Calculated properties

| compound | space group | functional | result |
|---|---|---|---|
| Y2Pt5B | #8 | DFT (r2SCAN) | principal component of the electric field gradient at the boron site 0.94 ×10²¹ V/m²; asymmetry parameter of the electric field gradient at B 0.13; abs(C_Q) for B 0.918 MHz; highest pure quadrupole resonance frequency of boron 0.460 MHz |
| KBeP3O9 | #19 | DFT (r2SCAN) | principal component of the electric field gradient at the potassium site 1.75 ×10²¹ V/m²; asymmetry parameter of the electric field gradient at K 0.66; abs(C_Q) for K 2.55 MHz; highest pure quadrupole resonance frequency of potassium 1.37 MHz; principal component of the electric field gradient at the beryllium site -0.119 ×10²¹ V/m²; asymmetry parameter of the electric field gradient at Be 0.87 |
| BaOs2Si2 | #70 | DFT (r2SCAN) | principal component of the electric field gradient at the barium site 11.8 ×10²¹ V/m²; asymmetry parameter of the electric field gradient at Ba 0.62; abs(C_Q) for Ba 67.1 MHz; highest pure quadrupole resonance frequency of barium 35.7 MHz; principal component of the electric field gradient at the silicon site 5.20 ×10²¹ V/m²; asymmetry parameter of the electric field gradient at Si 0.78 |
| RaMn(PO4)2 | #12 | r2SCAN+U | principal component of the electric field gradient at the radium site -25.1 ×10²¹ V/m²; asymmetry parameter of the electric field gradient at Ra 0.45; principal component of the electric field gradient at the manganese site -1.99 ×10²¹ V/m²; asymmetry parameter of the electric field gradient at Mn 0.29; abs(C_Q) for Mn 15.9 MHz; highest pure quadrupole resonance frequency of manganese 4.69 MHz |
| HfPd2Zn | #139 | DFT (r2SCAN) | principal component of the electric field gradient at the hafnium site -0.21 ×10²¹ V/m²; asymmetry parameter of the electric field gradient at Hf 0.00; abs(C_Q) for Hf 16.7 MHz; highest pure quadrupole resonance frequency of hafnium 3.58 MHz; principal component of the electric field gradient at the palladium site -4.37 ×10²¹ V/m²; asymmetry parameter of the electric field gradient at Pd 0.00 |
| KCuF5 | Immm | DFT (r2SCAN) | principal component of the electric field gradient at the potassium site 0.46 ×10²¹ V/m²; asymmetry parameter of the electric field gradient at K 0.84; abs(C_Q) for K 0.668 MHz; highest pure quadrupole resonance frequency of potassium 0.371 MHz; principal component of the electric field gradient at the copper site -4.31 ×10²¹ V/m²; asymmetry parameter of the electric field gradient at Cu 0.11 |
| LaMnCrO6 | #163 | r2SCAN+U | principal component of the electric field gradient at the oxygen site -3.77 ×10²¹ V/m²; asymmetry parameter of the electric field gradient at O 0.35; abs(C_Q) for O 2.34 MHz; highest pure quadrupole resonance frequency of oxygen 0.685 MHz |
| Eu2MnH6 | #225 | DFT (r2SCAN) | principal component of the electric field gradient at the europium site 4.12 ×10²¹ V/m²; asymmetry parameter of the electric field gradient at Eu 0.00; abs(C_Q) for Eu 90.0 MHz; highest pure quadrupole resonance frequency of europium 27.0 MHz; principal component of the electric field gradient at the manganese site 5.70 ×10²¹ V/m²; asymmetry parameter of the electric field gradient at Mn 0.00 |
| RbAcSiO4 | #11 | DFT (r2SCAN) | principal component of the electric field gradient at the rubidium site 4.34 ×10²¹ V/m²; asymmetry parameter of the electric field gradient at Rb 0.29; abs(C_Q) for Rb 14.0 MHz; highest pure quadrupole resonance frequency of rubidium 7.11 MHz; principal component of the electric field gradient at the actinium site -26.7 ×10²¹ V/m²; asymmetry parameter of the electric field gradient at Ac 0.41 |
| TaFeNi | #74 | DFT (r2SCAN) | principal component of the electric field gradient at the tantalum site -3.91 ×10²¹ V/m²; asymmetry parameter of the electric field gradient at Ta 0.49; abs(C_Q) for Ta 300 MHz; highest pure quadrupole resonance frequency of tantalum 62.6 MHz; principal component of the electric field gradient at the iron site -3.98 ×10²¹ V/m²; asymmetry parameter of the electric field gradient at Fe 0.27 |
| CsBaAcBr6 | P-31c | r2SCAN+rVV10 | principal component of the electric field gradient at the cesium site 3.13 ×10²¹ V/m²; asymmetry parameter of the electric field gradient at Cs 0.00; abs(C_Q) for Cs 0.260 MHz; highest pure quadrupole resonance frequency of cesium 0.056 MHz; principal component of the electric field gradient at the barium site 3.10 ×10²¹ V/m²; asymmetry parameter of the electric field gradient at Ba 0.00 |
| Ag4GeP10 | R3m | DFT (r2SCAN) | principal component of the electric field gradient at the germanium site -6.07 ×10²¹ V/m²; asymmetry parameter of the electric field gradient at Ge 0.00; abs(C_Q) for Ge 28.8 MHz; highest pure quadrupole resonance frequency of germanium 4.79 MHz |
| SrAg6Sn6 | #71 | DFT (r2SCAN) | principal component of the electric field gradient at the strontium site -0.52 ×10²¹ V/m²; asymmetry parameter of the electric field gradient at Sr 0.43; abs(C_Q) for Sr 3.84 MHz; highest pure quadrupole resonance frequency of strontium 0.631 MHz |
| Ba2CdBr6 | #14 | r2SCAN+rVV10 | principal component of the electric field gradient at the barium site 3.56 ×10²¹ V/m²; asymmetry parameter of the electric field gradient at Ba 0.94; abs(C_Q) for Ba 20.3 MHz; highest pure quadrupole resonance frequency of barium 11.6 MHz; principal component of the electric field gradient at the cadmium site 4.78 ×10²¹ V/m²; asymmetry parameter of the electric field gradient at Cd 1 |
| BaMg2In4Ga | #166 | DFT (r2SCAN) | principal component of the electric field gradient at the barium site -3.33 ×10²¹ V/m²; asymmetry parameter of the electric field gradient at Ba 0.00; abs(C_Q) for Ba 19.0 MHz; highest pure quadrupole resonance frequency of barium 9.50 MHz; principal component of the electric field gradient at the magnesium site 0.34 ×10²¹ V/m²; asymmetry parameter of the electric field gradient at Mg 0.00 |
| KCu4Se3 | #123 | DFT (r2SCAN) | principal component of the electric field gradient at the potassium site -0.52 ×10²¹ V/m²; asymmetry parameter of the electric field gradient at K 0.00; abs(C_Q) for K 0.765 MHz; highest pure quadrupole resonance frequency of potassium 0.382 MHz; principal component of the electric field gradient at the copper site -3.24 ×10²¹ V/m²; asymmetry parameter of the electric field gradient at Cu 0.17 |